Calculated properties

GaN (gallium nitride), sulfur incorporated on the nitrogen sublattice neighboring a nitrogen-site vacancy, charge +1, spin 1/2, about C1 symmetry, nucleus: Ga with 4 N at 1.94 to 1.95 Å, 5.46 Å from the atom with the most spin by r2SCAN on HSE06 geometries (remark: the isotropic part lacks core polarization; in a test radical the isotropic part was over 25% off the all-electron value) → isotropic hf interaction constant a of ⁶⁹Ga 52.6 MHz, axial hyperfine coupling constant b of ⁶⁹Ga (with A∥ = a + 2b) 2.09 MHz
β-Ga2O3 (C2/m), Zn on Ga's site next to interstitial Li, charge +2, spin 1, on the Ga site with 4 O at a mean 1.84 Å, about Cs symmetry, nucleus: Ga with 6 O at 1.92 to 2.06 Å, 2.02 Å from the atom with the most spin, mean of 2 alike by HSE06 hybrid DFT (remark: the isotropic part lacks core polarization) → isotropic hf interaction constant a of ⁶⁹Ga -29.0 MHz, axial hyperfine coupling constant b of ⁶⁹Ga (with A∥ = a + 2b) 0.21 MHz